{"compound": "SiO2 on Si(110)", "system": "Si dangling bond (backed by three Si, a centre of the Pb family) with added F near the interface, 0.9 Å into the Si from interface 2", "method": "r2SCAN", "remark": "one site in one model; the site was built around H, so may be tight; a lower structure may be missing; not checked against measurements", "fluorine binding energy (positive when bound, relative to the free atom) for a charge-conserving reaction at q = 0 [eV]": 5.48, "E_bind (isolated F atom reference, EF = E_VBM(Si), > 0 if bound) [eV]": 5.48, "binding energy relative to an isolated F atom with the Fermi level at Si midgap (positive = bound) [eV]": 5.48, "Eb vs. free F atom (EF = EC of Si, positive if bound) [eV]": 5.48}
{"compound": "clean Ir(111)", "system": "band of the bend of CH bonded to two C and Pt (mixed with the bend of CH bonded to two C and Ir; the 4th highest in wavenumber of 4 such; one mode per cell) at the reacting site after the step Pt(MeCp)Me3 → Pt(MeCp)Me2* + Me*, 1.0 nm² supercell", "method": "PBEsol", "remark": "such values missed their lab check in r2SCAN+rVV10; other bonds also changed, which the equation doesn't show; the product may have lower forms", "harmonic frequency ω [1/cm]": 838}